Hf$_{2}$Rh$_{3}$Sn (P$\bar{3}$m1, No. 164) by r²SCAN → volume 17.1 Å³/atom
BiO$_{8}$PuY$_{2}$ (Cmmm, No. 65) by r²SCAN → volume 15.1 Å³/atom
Gd$_{6}$H$_{2}$C$_{3}$O (C2/m, No. 12) by r²SCAN → volume 16.4 Å³/atom
CuRhTe$_{4}$ (P2/m, No. 10) by r²SCAN+rVV10 → volume 24.9 Å³/atom
Al$_{5}$RhSc (P4/mmm, No. 123) by r²SCAN → volume 16.9 Å³/atom
Fe$_{3}$Ir$_{3}$Si$_{2}$ (R3m, No. 160) by r²SCAN → volume 12.8 Å³/atom
GaScYZn (F$\bar{4}$3m, No. 216) by r²SCAN → volume 20.6 Å³/atom
MoNi$_{4}$Pt$_{5}$ (P4/mmm, No. 123) by r²SCAN → volume 13.5 Å³/atom
As$_{2}$CrCs$_{2}$Na (Ibam, No. 72) by r²SCAN+rVV10 → volume 30.4 Å³/atom
Gd$_{3}$O$_{12}$Sc$_{5}$ (Ia$\bar{3}$d, No. 230) by r²SCAN → volume 13.3 Å³/atom
Sr3Cu4Zn4 (C2/m) by r²SCAN → volume 21.5 Å³/atom
LaO$_{4}$U (R$\bar{3}$m, No. 166) by r²SCAN+U → volume 14.0 Å³/atom
AlFe$_{6}$Ga$_{2}$ (C2/m, No. 12) by r²SCAN → volume 12.5 Å³/atom
Bi$_{2}$NpO$_{8}$Pd (C2/m, No. 12) by r²SCAN → volume 14.9 Å³/atom
francisite-type ClCu$_{3}$O$_{8}$Se$_{2}$Y by r²SCAN+U → volume 13.9 Å³/atom
Mn$_{2}$S$_{4}$Ti (C2/m, No. 12) by r²SCAN → volume 18.0 Å³/atom
BaCa$_{3}$Rh (P1, No. 1) by r²SCAN → volume 37.8 Å³/atom
MgIn2(BO3)2 (P-1) by r²SCAN → volume 11.9 Å³/atom
Ba2Au5Sb3 (Ibam) by r²SCAN+rVV10 → volume 25.6 Å³/atom
Ag$_{3}$AlSr$_{3}$ (C2/m, No. 12) by r²SCAN → volume 29.1 Å³/atom
InSe (Pmmn, No. 59) by r²SCAN+rVV10 → volume 27.4 Å³/atom
ordered LaGa$_{0.75}$Al$_{0.25}$ (Pmm2, No. 25) by r²SCAN → volume 28.4 Å³/atom
CoPdZr$_{2}$ (C2/m, No. 12) by r²SCAN → volume 17.6 Å³/atom
TiPtZn (Cmcm) by r²SCAN → volume 15.3 Å³/atom
PrGdCu₂O₂Se₂ (P4mm) by r²SCAN → volume 17.3 Å³/atom
Nb6Mo5Ru (Immm) by r²SCAN → volume 16.5 Å³/atom
Mn$_{3}$Se$_{6}$Si$_{2}$ (P$\bar{3}$1c, No. 163) by r²SCAN → volume 22.5 Å³/atom
Al$_{3}$Ge$_{2}$Hf$_{3}$Ru (P$\bar{6}$2m, No. 189) by r²SCAN → volume 16.9 Å³/atom
CrP$_{2}$RuSr (I$\bar{4}$m2, No. 119) by r²SCAN → volume 18.5 Å³/atom
Ag3Br2Cl3 (Cm) by r²SCAN+rVV10 → volume 25.8 Å³/atom
Cu$_{7}$P (Fm$\bar{3}$m, No. 225) by r²SCAN → volume 11.6 Å³/atom
Na3Ag(NO3)4 (R32) by r²SCAN → volume 12.7 Å³/atom